With r²SCAN, we obtain for a free-standing 2.97 nm thick (111) film of TaC (Fm-3m) (23 atomic layers, both faces Ta-terminated, 300 K, current along [10-1]) (remark: not checked against measurements) a ballistic Landauer conductance per width of 20.2 G₀/nm, a ballistic conductance per unit cross-sectional area of 0.528 ×10¹⁵ S/m², a conductance per unit cross section relative to bulk in the ballistic limit of 0.492 and an electrical conductivity normalized to the bulk value for the same constant relaxation time of 0.298. Calculations on a free-standing (100) nanofilm (thickness 1.84 nm) of NbP (#109) (at 300 K, for charge transport in the [010] direction in a slab of 11 atomic planes) with PBEsol + non-self-consistent spin-orbit coupling on rescaled r2SCAN geometries (remark: not checked against measurements; functionals differ widely on its moments; very sensitive to the Fermi level) yield a ballistic conductance per unit width at E − EF = -0.2 eV of 7.71 G₀/nm, a ballistic conductance per unit width at E − EF = -0.1 eV of 6.32 G₀/nm, a ballistic conductance per unit width at E − EF = +0.1 eV of 4.83 G₀/nm and a ballistic conductance per unit width at E − EF = +0.2 eV of 4.86 G₀/nm. Calculations on a free-standing 2.32 nm thick (0001) film of Ti (P63/mmc) (10 atomic layers, 300 K, current along [11-20]) with RPBE on rescaled r2SCAN geometries (remark: not checked against measurements; functionals differ widely on its moments) yield a ballistic Landauer conductance per width of 18.3 G₀/nm, a ballistic conductance per unit cross-sectional area of 0.606 ×10¹⁵ S/m², a conductance per unit cross section relative to bulk in the ballistic limit of 0.978, an electrical conductivity normalized to the bulk value for the same constant relaxation time of 0.847 and a majority-spin ballistic conductance fraction G_maj/(G_maj + G_min) of 51 %. With PBEsol on rescaled r2SCAN geometries, we obtain for a free-standing (111) nanofilm (thickness 1.12 nm) of RuAl (#221) (thickness 13 atomic layers, two Al-terminated surfaces, plus an ordered top-side O adlayer, areal density 6.5 at./nm², T = 300 K, I ∥ [1-21]) (remark: not checked against measurements) a ballistic Landauer conductance per width of 7.98 G₀/nm, a ballistic conductance per unit cross-sectional area of 0.554 ×10¹⁵ S/m², a conductance per unit cross section relative to bulk in the ballistic limit of 0.403, an electrical conductivity normalized to the bulk value for the same constant relaxation time of 0.147 and a G_bal/G_bal,clean along the same crystal direction of 0.782. With PBEsol on rescaled r2SCAN geometries, we obtain for a free-standing (110) nanofilm (thickness 1.14 nm) of WSi2 (#139) (slab of 5 atomic layers, ordered H adlayer (5.6 atoms/nm²) on the top surface, 300 K, transport along [1-1-1]) (remark: not checked against measurements) a ballistic Landauer conductance per width of 6.62 G₀/nm, a ballistic conductance per unit cross-sectional area of 0.452 ×10¹⁵ S/m², a conductance per unit cross section relative to bulk in the ballistic limit of 2.69, an electrical conductivity normalized to the bulk value for the same constant relaxation time of 1.44 and a G_bal/G_bal,clean along the same crystal direction of 1.00. Calculations on a free-standing (010) nanofilm (thickness 1.24 nm) of TiSi2 (#70) (at 300 K with current in the [10-1] direction, ordered chlorine adatoms on the upper surface at 4.9 per nm², 18 atomic planes, both surfaces ending in silicon and cut 0.72 Å above the nearest underlying titanium plane, axes a, b, c in order of increasing length) with PBEsol on rescaled r2SCAN geometries (remark: not checked against measurements) yield a ballistic conductance per unit width at E − EF = -0.2 eV of 6.41 G₀/nm, a ballistic conductance per unit width at E − EF = -0.1 eV of 5.90 G₀/nm, a ballistic conductance per unit width at E − EF = +0.1 eV of 5.24 G₀/nm and a ballistic conductance per unit width at E − EF = +0.2 eV of 5.12 G₀/nm. Calculations on a free-standing (110) nanofilm (thickness 1.06 nm) of OsAl (#221) (at 300 K, for charge transport in the [001] direction in a slab of 5 atomic planes) with PBEsol + non-self-consistent spin-orbit coupling on rescaled r2SCAN geometries (remark: not checked against measurements) yield a ballistic conductance per unit width at E − EF = -0.2 eV of 13.9 G₀/nm, a ballistic conductance per unit width at E − EF = -0.1 eV of 13.8 G₀/nm, a ballistic conductance per unit width at E − EF = +0.1 eV of 13.0 G₀/nm and a ballistic conductance per unit width at E − EF = +0.2 eV of 11.9 G₀/nm. With r²SCAN, we obtain for a free-standing (010) nanofilm (thickness 0.92 nm) of Ni2Si (#62) (at 300 K, for charge transport in the [100] direction in a slab of 5 atomic planes) (remark: not checked against measurements) a ballistic conductance per unit width at E − EF = -0.2 eV of 4.93 G₀/nm, a ballistic conductance per unit width at E − EF = -0.1 eV of 5.13 G₀/nm, a ballistic conductance per unit width at E − EF = +0.1 eV of 9.68 G₀/nm and a ballistic conductance per unit width at E − EF = +0.2 eV of 9.47 G₀/nm. Calculations on a free-standing (110) nanofilm (thickness 1.12 nm) of W (#229) (slab of 5 atomic layers, ordered F adlayer (7 atoms/nm²) on the top surface, 300 K, transport along [001]) with PBEsol on rescaled r2SCAN geometries (remark: not checked against measurements) yield a ballistic Landauer conductance per width of 14.3 G₀/nm, a ballistic conductance per unit cross-sectional area of 0.994 ×10¹⁵ S/m², a conductance per unit cross section relative to bulk in the ballistic limit of 1.00, an electrical conductivity normalized to the bulk value for the same constant relaxation time of 0.775 and a G_bal/G_bal,clean along the same crystal direction of 0.775. With PBEsol + non-self-consistent spin-orbit coupling on rescaled r2SCAN geometries, we obtain for a free-standing (0001) nanofilm (thickness 1.1 nm) of NbSi2 (#180) (at 300 K, for charge transport in the [11-20] direction in a slab of 5 atomic planes) (remark: not checked against measurements) a ballistic Landauer conductance per width of 8.04 G₀/nm, a ballistic conductance per unit cross-sectional area of 0.570 ×10¹⁵ S/m², a conductance per unit cross section relative to bulk in the ballistic limit of 1.58 and an electrical conductivity normalized to the bulk value for the same constant relaxation time of 1.07. With RPBE on rescaled r2SCAN geometries, we obtain for a free-standing 1.47 nm thick (0001) film of Ta2N (P-3m1) (9 atomic layers, both faces Ta-terminated and cut 1.26 Å above the next N layer, 300 K, current along [11-20]) (remark: not checked against measurements) a ballistic conductance per unit width at E − EF = -0.2 eV of 10.8 G₀/nm, a ballistic conductance per unit width at E − EF = -0.1 eV of 9.62 G₀/nm, a ballistic conductance per unit width at E − EF = +0.1 eV of 9.12 G₀/nm and a ballistic conductance per unit width at E − EF = +0.2 eV of 10.8 G₀/nm. With PBEsol on rescaled r2SCAN geometries, we obtain for a free-standing (0001) nanofilm (thickness 0.5 nm) of Cu2Al3 (#164) (5-atomic-layer slab, both surfaces Al-terminated, unrelaxed spacing of 0.95 Å to the subsurface Cu layer, T = 300 K, transport along [1-100]) (remark: not checked against measurements) a ballistic conductance per unit width at E − EF = -0.2 eV of 7.53 G₀/nm, a ballistic conductance per unit width at E − EF = -0.1 eV of 7.52 G₀/nm, a ballistic conductance per unit width at E − EF = +0.1 eV of 6.48 G₀/nm and a ballistic conductance per unit width at E − EF = +0.2 eV of 5.82 G₀/nm.